First-principles data

Ag3Pd2Y3 (P-62m) / r2SCAN / width of the hyperbolic frequency range 0.00 eV / ⟨ε2^inter⟩ (800–2500 nm) 36
CrF3 (C2/m) / r²SCAN+U+rVV10 / average electron effective mass 4.60 m₀